Computed values

r2SCAN meta-GGA predicts that monolayer GeS (SnS type) (at -2% strain along the armchair axis with the other axis held, in a form with the cell's two metals shifted opposite ways, on the polar form's lattice) (remark: not checked against measurements) has a ΔE vs. the polar structure of 248.32 meV per 4-atom cell.